* a single Ru adatom on two layers of pseudomorphic Ag on Ru(0001): transition-state theory on PBEsol (remark: not checked against measurements; the adatom is metastable, as it's lower once it enters or rearranges the surface; the added element's arrangement is assumed; the prefactor is assumed, and may be tenfold off; only a scale, as the barrier is under 3 kT) rate per path of hopping in the easiest direction (25 °C) 7.9e+11 s⁻¹, rate per path of hopping in the easiest direction (100 °C) 1.5e+12 s⁻¹, rate per path of hopping in the easiest direction (250 °C) 3.4e+12 s⁻¹, rate per path of hopping in the easiest direction (400 °C) 5.6e+12 s⁻¹
* a single Cu adatom on Cu(111) with Pt in a quarter of its top layer: transition-state theory on PBEsol with r2SCAN+rVV10's prefactor (remark: not checked against measurements; the added element's arrangement is assumed; only a scale, as the barrier is under 3 kT) rate per path of hopping in the easiest direction (250 °C) 1.9e+11 s⁻¹, rate per path of hopping in the easiest direction (400 °C) 3.4e+11 s⁻¹